Computed values

When intermetallic Mg6Ga5Al (001) [Immm] (19.2 Å thin film) is calculated with PBEsol, the γ_surf is 0.8 J/m².